Relaxed structures from a DFT study of the aqueous cleavage of the In-N bond of In(NH2)2(NH3)-NHIn(NH2)2(NH3) (a cluster model of InN) by F⁻; 3 further explicit waters

They can include metastable forms and fragments. Learned potentials proposed many of the starting structures.

The reactants' complex (1 F, 21 H, 2 In, 7 N and 3 O atoms, charge -1, singlet), relaxed in B3LYP-D4 in a continuum of water:
34
pbc="F F F"
N -2.577 -2.051 -2.356
In -1.608 -1.069 -0.731
N -1.755 -1.42 1.377
N 0.133 -2.771 -0.79
N -0.006 0.325 -1.313
In 0.999 1.56 0.274
N -1.124 2.22 1.005
N 3.044 0.629 -0.407
N 0.904 -0.2 1.755
F 2.585 -1.996 0.376
O 1.955 2.671 1.871
O 1.137 3.217 -1.119
O -2.932 0.723 -0.689
H -3.576 -1.832 -2.38
H -2.518 -3.069 -2.269
H -1.775 -2.42 1.593
H -2.627 -1.039 1.754
H 1.034 -2.482 -0.359
H 0.336 -3.043 -1.755
H -0.172 -3.621 -0.312
H -0.4 0.987 -1.986
H -1.26 3.229 0.917
H -1.278 1.984 1.987
H 2.999 -0.389 -0.192
H 3.848 1.025 0.084
H 1.545 -0.935 1.406
H 1.19 0.059 2.7
H -0.053 -0.614 1.794
H 0.711 -0.185 -1.834
H 2.12 3.576 1.57
H 3.22 0.741 -1.408
H 1.563 3.966 -0.678
H -3.797 0.478 -0.33
H -1.863 1.744 0.447

The products' complex (1 F, 21 H, 2 In, 7 N and 3 O atoms, charge -1, singlet), relaxed in B3LYP-D4 in a continuum of water:
34
pbc="F F F"
N 0.522 2.149 0.266
In -1.326 1.525 -0.638
N -2.394 2.93 -1.847
N -2.542 2.574 1.332
N -2.096 -0.318 0.158
In 1.917 -1.917 0.538
N 0.257 -0.916 1.77
N 2.543 0.143 -0.253
N 0.444 -2.018 -1.261
F 3.194 -1.556 2.234
O 1.209 -3.802 1.306
O 3.525 -2.755 -0.63
O -0.235 0.576 -2.331
H 0.838 3.025 -0.16
H 0.381 2.376 1.254
H -3.337 3.094 -1.484
H -2.524 2.578 -2.8
H -2.222 2.18 2.22
H -2.38 3.582 1.382
H -3.555 2.438 1.297
H -2.996 -0.171 0.622
H 0.039 -1.477 2.596
H -0.633 -0.764 1.232
H 3.433 0.435 0.155
H 1.827 0.891 -0.041
H 0.195 -1.087 -1.663
H -0.428 -2.473 -0.982
H 0.845 -2.582 -2.013
H -2.277 -1.001 -0.583
H 1.775 -4.512 0.97
H 2.676 0.123 -1.267
H 3.609 -3.697 -0.422
H -0.853 0.43 -3.061
H 0.567 -0.001 2.105

An intermediate (1 F, 21 H, 2 In, 7 N and 3 O atoms, charge -1, singlet), relaxed in B3LYP-D4 in a continuum of water:
34
pbc="F F F"
N -2.528 0.489 -0.513
In -0.489 1.424 -1.126
N -0.143 2.418 0.724
N 1.581 2.383 -1.912
N 0.334 -0.55 -1.37
In 0.233 -2.051 0.428
N -0.524 -0.451 2.122
N -1.885 -2.303 -0.036
N 2.246 -1.397 0.968
F 0.914 -3.592 -1.009
O 2.359 1.261 1.474
O 0.252 -3.568 2.069
O -1.476 2.295 -2.782
H -2.391 -0.543 -0.33
H -2.916 0.91 0.334
H -1.007 2.553 1.255
H 0.224 3.36 0.563
H 1.559 3.405 -1.95
H 2.341 2.125 -1.277
H 1.845 2.055 -2.844
H -0.165 -1.016 -2.133
H -0.039 -0.634 3.001
H -0.847 2.797 -3.32
H -2.36 -2.81 0.716
H -1.998 -2.898 -0.863
H 2.586 -1.937 1.769
H 2.892 -1.629 0.208
H -3.238 0.591 -1.242
H 1.307 -0.497 -1.682
H 2.303 0.257 1.28
H 1.459 1.628 1.277
H -0.573 -4.072 2.024
H -0.329 0.523 1.87
H -1.525 -0.526 2.309

An intermediate (1 F, 21 H, 2 In, 7 N and 3 O atoms, charge -1, singlet), relaxed in B3LYP-D4 in a continuum of water:
34
pbc="F F F"
N 0.903 -0.34 -1.833
In 1.796 0.925 -0.097
N 2.824 2.099 -1.904
N 0.003 2.347 -0.372
N 0.668 -0.218 1.429
In -1.416 -1.047 0.984
N -3.596 -2.215 0.88
N -2.139 0.46 -0.452
N -0.589 -2.439 -0.505
F -1.103 -2.506 2.639
O 2.641 2.411 1.251
O -2.31 0.168 2.602
O 3.574 -0.321 -0.147
H 0.254 0.196 -2.414
H 1.629 -0.699 -2.456
H 3.26 2.966 -1.581
H 2.167 2.354 -2.646
H -0.862 1.734 -0.431
H -0.105 2.977 0.426
H 0.044 2.934 -1.208
H 1.239 -1.021 1.707
H -3.817 -2.539 -0.064
H -3.597 -3.036 1.488
H -2.239 0.04 -1.382
H -3.083 0.767 -0.201
H -0.01 -3.154 -0.056
H 0.372 -1.162 -1.439
H 3.561 1.538 -2.337
H 0.608 0.357 2.274
H 3.521 2.112 1.52
H -1.333 -2.963 -0.976
H -2.15 -0.331 3.415
H 3.655 -0.777 0.703
H -4.37 -1.618 1.18

An intermediate (1 F, 21 H, 2 In, 7 N and 3 O atoms, charge -1, singlet), relaxed in B3LYP-D4 in a continuum of water:
34
pbc="F F F"
N -2.567 0.112 -1.692
In -0.742 1.446 -1.089
N -1.651 1.961 0.761
N 1.209 2.627 -0.512
N 0.429 -0.384 -1.193
In 0.088 -1.893 0.511
N 0.158 -0.098 1.999
N -2.084 -1.89 0.365
N 2.423 -1.826 0.751
F 0.187 -3.176 2.282
O 2.751 0.987 1.231
O 0.433 -3.607 -0.803
O -0.988 2.54 -2.884
H -2.497 -0.285 -2.632
H -2.527 -0.676 -0.995
H -2.672 1.91 0.711
H -1.432 2.921 1.04
H 0.994 3.521 -0.065
H 1.801 2.07 0.153
H 1.786 2.841 -1.329
H 0.202 -0.873 -2.062
H -0.565 0.61 1.766
H -0.311 3.23 -2.946
H -2.489 -1.568 1.25
H -2.43 -2.847 0.254
H 2.736 -2.407 1.531
H 2.922 -2.146 -0.082
H -3.479 0.568 -1.626
H 1.425 -0.166 -1.261
H 3.482 1.427 1.687
H 2.704 -0.84 0.944
H -0.409 -4.061 -0.949
H 0.03 -0.389 2.969
H 1.082 0.363 1.915

An intermediate (1 F, 21 H, 2 In, 7 N and 3 O atoms, charge -1, singlet), relaxed in B3LYP-D4 in a continuum of water:
34
pbc="F F F"
N 2.02 -0.944 -1.066
In 1.755 0.9 0.074
N 3.094 2.066 -1.617
N -0.002 1.572 -1.338
N 0.39 -0.088 1.579
In -1.594 -0.94 0.995
N -3.551 -2.184 0.311
N -2.421 0.892 0.159
N -0.815 -1.631 -1.1
F -0.893 -2.913 1.599
O 1.426 2.883 0.939
O -2.51 -0.76 2.979
O 3.572 0.774 1.324
H 2.628 -0.801 -1.877
H 2.504 -1.645 -0.496
H 4.094 1.936 -1.449
H 2.921 3.074 -1.617
H -0.929 1.388 -0.88
H 0.049 2.57 -1.551
H 0.011 1.078 -2.232
H 0.923 -0.844 2.019
H -3.846 -1.971 -0.645
H -3.379 -3.191 0.356
H -3.339 0.728 -0.264
H -2.592 1.581 0.898
H -0.958 -2.632 -1.242
H 0.214 -1.436 -1.189
H 2.906 1.731 -2.565
H 0.226 0.582 2.334
H 1.951 2.946 1.749
H -1.293 -1.151 -1.866
H -2.156 -1.466 3.539
H 3.944 -0.113 1.216
H -4.349 -1.99 0.92

A reactant or product on its own (15 H, 2 In and 7 N atoms, singlet), relaxed in B3LYP-D4 in a continuum of water:
24
pbc="F F F"
N 0.245 1.38 -2.375
In -1.299 0.896 -1.04
N -1.514 -1.34 -1.251
N -3.253 1.619 -1.304
N -0.511 0.775 1.001
In 1.357 -0.446 1.177
N 2.037 -0.434 3.188
N 0.609 -2.314 0.45
N 2.685 0.507 -0.177
H 0.108 2.298 -2.804
H 1.126 1.43 -1.854
H -2.421 -1.682 -0.921
H -1.415 -1.65 -2.221
H -3.254 2.628 -1.477
H -3.806 1.483 -0.453
H -1.229 0.39 1.622
H -0.33 1.72 1.353
H 2.246 0.519 3.499
H 1.309 -0.774 3.822
H 0.276 -2.903 1.219
H 1.354 -2.853 0.002
H 3.616 0.613 0.233
H -0.759 -1.803 -0.674
H 2.822 -0.061 -1.017

A reactant or product on its own (15 H, 2 In and 7 N atoms, singlet), relaxed in B3LYP-D4 in a continuum of water:
24
pbc="F F F"
N -0.153 -2.283 -0.923
In 1.487 -1.034 -0.32
N 3.456 -1.709 -0.7
N 1.122 0.56 -1.924
N 1.065 0.185 1.34
In -0.827 1.084 1.238
N -1.898 1.647 2.974
N -0.821 2.294 -0.529
N -2.191 -0.535 0.316
H -0.088 -2.515 -1.919
H -0.134 -3.184 -0.436
H 3.478 -2.724 -0.831
H 4.074 -1.519 0.094
H 0.408 1.236 -1.556
H 0.765 0.168 -2.799
H 1.965 1.091 -2.158
H 1.217 -0.308 2.225
H -1.277 1.69 3.787
H -2.282 2.59 2.873
H -1.771 2.466 -0.868
H -0.426 3.222 -0.353
H -2.872 -0.15 -0.344
H -2.719 -1.059 1.017
H -1.579 -1.211 -0.203

A reactant or product on its own (1 F, 7 H, 1 In and 3 N atoms, singlet), relaxed in B3LYP-D4 in a continuum of water:
12
pbc="F F F"
N -0.483 -1.952 0.884
In -0.375 0.04 0.289
N 0.26 1.7 1.374
N 1.026 -0.013 -1.496
F -2.002 0.517 -0.942
H -0.886 -2.038 1.821
H -1.107 -2.47 0.259
H -0.036 2.559 0.901
H -0.173 1.725 2.301
H 0.71 -0.686 -2.2
H 1.087 0.899 -1.958
H 1.98 -0.28 -1.232

A reactant or product on its own (9 H, 1 In and 4 N atoms, singlet), relaxed in B3LYP-D4 in a continuum of water:
14
pbc="F F F"
N -2.039 -0.291 -0.725
In -0.082 -0.32 0.075
N 1.443 -1.285 -1.023
N 0.14 -0.195 2.172
N 0.491 1.867 -0.438
H -2.687 -0.808 -0.126
H -2.074 -0.757 -1.636
H 2.181 -1.635 -0.406
H 1.08 -2.109 -1.511
H 0.558 -1.049 2.55
H -0.767 -0.102 2.638
H 1.435 2.102 -0.118
H -0.147 2.541 -0.005
H 0.468 2.041 -1.447
